Formula & Symmetry & System & Theory & Remark & Result \\
\hline
bare Ir(111) & - & ordered monolayer of the phosphonic acid C6H7O3P (R-PO(OH)2 → RPO3H* + ½ H2, R = phenyl), 3.93 molecules per nm², 2 per cell & rev-vdW-DF2 & this kind of calculation missed its lab check; such changes were mostly too negative & Φ$_{coated}$ − Φ$_{uncoated}$ -2.17 eV \\
bare GaSb(110) & - & etch step (*Cl)(*SbCl)GaCl2 → the surface without it + GaCl3(g) (GaCl3 leaving; once the site has reacted with 3 Cl2), 1.58 nm² cell & r2SCAN+rVV10 & not checked against measurements; other bonds change too & ΔE$_{rxn}$ (to separated products) 0.37 eV; desorption energy of the product molecule 1.54 eV \\
t-HfO$_{2}$ & - & Li-for-Hf substitution (Li$_\text{Hf}$) & HSE06 hybrid DFT & not converged with the cell's size & no-phonon line energy for electron trapping by the defect in charge state +2 5.41 eV; lattice reorganization energy λ (e⁻ capture, initial q = +2) 2.57 eV; luminescence band maximum for radiative capture of an electron by the defect with charge +2 2.84 eV; PL FWHM (300 K, electron capture, initial charge +2) 1.08 eV \\
Pd solute at the Σ3 (112)[1$\bar{1}$0] STGB in fcc Rh & - & area per solute atom of 0.71 nm² & RPBE & the same calculation in r2SCAN missed its lab check & ΔE$_{seg}$ for the most stable segregation site, bulk Rh substitutional reference (negative = attractive) -0.18 eV \\
shorted metal-ferroelectric-metal structure of Pca2_1 ZrO$_{2}$(001) with O-terminated IrO$_{2}$(100) as top and bottom electrodes & - & 8 cation planes thick, rutile IrO2 strained to fit the film, single domain, polarization counted from cubic fluorite, polarized from bottom to top, with one O moved from the film's outermost layer into the electrode at the bottom interface, one per 80 Å², neutral cell, planes counted from the interface that the polarization points away from & r2SCAN+rVV10 & not checked against measurements; an electrode reconstructed; the film didn't stay uniform, so its phase and any polarization are only the starting ones & out-of-plane polar offset Δz(cation–anion) at cation plane 2 0.00 Å; out-of-plane polar offset Δz(cation–anion) at cation plane 3 0.03 Å; out-of-plane polar offset Δz(cation–anion) at cation plane 4 0.03 Å; out-of-plane polar offset Δz(cation–anion) at cation plane 5 0.03 Å; out-of-plane polar offset Δz(cation–anion) at cation plane 6 0.03 Å; out-of-plane polar offset Δz(cation–anion) at cation plane 7 0.08 Å \\
CHCCHCO(ads) → CHCCH(ads) + CO(ads) on mixed-terminated (Al/Ru) RuAl(110) & - & - & rev-vdW-DF2 & not checked against measurements & reaction energy with each species adsorbed separately -0.19 eV \\
amorphous oxide with a metal composition of In:Ga:Zn = 10:1:1 & - & O atom (bonded to 3 In and 1 Zn; 2.76 Å from the defect) at interstitial H (charge -1; as H on metal; nearest metals In at 1.7 Å, Zn at 2.2 Å, Ga at 3.0 Å, In at 3.1 Å and In at 3.5 Å) & LAK on r2SCAN geometries & such values missed their lab check; a learned potential made the glass; usually not the lowest form at this charge; includes a lasting rearrangement of the glass; the sign means little, as η is near 1 & C_Q(¹⁷O) 1.75 MHz \\
GaN(10-10), with one NH2 on each top Ga and one H on each top N & - & surface N atom (bonded to 3 H and Ga; donating an H bond to F, donating an H bond to N; 0.1 Å above the adsorbate-free surface's top heavy atom) beside reacted HF (split into F (with no bond to the surface) and H (on N)), coverage 1.01 per nm² & r2SCAN on r2SCAN+rVV10 geometries & other products may be lower & ground-state Bader charge of N -1.39 e; Bader charge on core-ionised N, counting the hole's positive charge -1.36 e \\
intermediate minimum on the reaction profile for Si–O scission by HF$_{2}$⁻ in the water-solvated SiO$_{2}$ model cluster Si(OH)$_{3}$-OSi(OH)$_{2}$F & - & 3 further explicit waters, etchant at 1 mol/L, associative path; at this point: adduct & ωB97M-V/SMD//B3LYP-D4 & - & Wiberg bond index of the Si–O bond to the leaving group 0.55; IAO net charge q(Si) of the central atom 1.92 e; leaving-oxygen IAO charge -1.04 e; Wiberg bond order (WBO) of the new silicon–fluorine bond 0.46 \\
elementary step WCl$_{5}$(ads) + Si(ads) → WCl$_{4}$(ads) + SiCl(ads) on Si-terminated tetragonal WSi$_{2}$(112) at a precoverage of 14.5 Si nm⁻² & - & slab cell with a surface area of 1.24 nm² & RPBE//rev-vdW-DF2 & this method puts whole depositions too far uphill; the surface itself rearranges; an adsorbed state may be short-lived; the layer rearranges into a lower form than its reference; the search may have missed a lower arrangement of the layer & reaction energy with each species adsorbed separately -0.99 eV \\
Sb_4 supported on non-terminated Si(100) with a p(2×2) buckled-dimer structure & - & best structure from the search, no reaction with the substrate & GGA-PBEsol & the same calculation in r2SCAN+rVV10 missed its lab check; the intact adatom is only metastable & binding energy per atom relative to isolated adatoms (positive = bound) 0.48 eV; energy to remove one atom from the cluster as an isolated adatom 1.24 eV \\
NF$_{3}$ on unpassivated, bare Ta(110) & - & coverage 0.81 per nm², reacted: split into N (on Ta) and 3 × F (on Ta), 3 F-N bonds opened & rev-vdW-DF2 & the same calculation in r2SCAN+rVV10 missed its lab check; other products may be lower & reactive chemisorption energy, gas-phase reference (negative = exothermic) -14.95 eV \\
amorphous oxide with a metal composition of In:Ga:Zn = 1:4:1 & - & O atom (neighbours Ga at 1.83 Å (which has 4 O), Ga at 1.90 Å (5 O), Zn at 2.20 Å (5 O)), quenched structure 4 without defects, reorganized into a lower-energy form, spectrum broadened by 1 eV, energy scale aligned using the measured ZnO peak & r2SCAN with half a core hole & not checked against measurements; a learned potential made the glass & σ$_{peak}$ (O K-edge absorption, 1st of 2 peaks) 1.44 Mb; σ$_{abs}$ at O K-edge peak 2 of 2 0.79 Mb \\
gas-phase reaction NbF5(NH3) → NbF5 + NH3 & - & - & a collision-limit estimate on PBE0-D3(BJ) & not checked against measurements & common logarithm of an upper bound on the high-pressure-limit rate constant in s⁻¹ at 200 °C 4.8; common logarithm of an upper bound on the high-pressure-limit rate constant in s⁻¹ at 300 °C 6.9; common logarithm of an upper bound on the high-pressure-limit rate constant in s⁻¹ at 400 °C 8.3 \\
W & Pm$\bar{3}$n & interstitial B atom (B$_\text{i}$), B at the most stable site, with 7 W neighbors, α-rhombohedral boron reference & r2SCAN meta-GGA & this method missed its lab check on heats of solution & solution energy without ZPE correction 1.89 eV \\
In on Hf's site near the interface of amorphous HfO2 on amorphous InGaZnO4 & - & 5.7 Å into the amorphous HfO2 from interface 1, at a site bonded to 7 O & HSE06 hybrid DFT & one site in one model; involves a charge at which the stack's own anions bond to each other; not converged with the cell's size; this method missed its lab check & Fermi level above the amorphous InGaZnO$_{4}$ VBM at which charge states +1 and -1 have equal formation energy 1.74 eV; E$_{C}$ − E$_{t}$ (+1/-1, a-InGaZnO$_{4}$) 0.88 eV; Fermi level above the amorphous HfO$_{2}$ VBM at which charge states +1 and -1 have equal formation energy 1.33 eV; E$_{C}$ − E$_{t}$ (+1/-1, a-HfO$_{2}$) 4.23 eV \\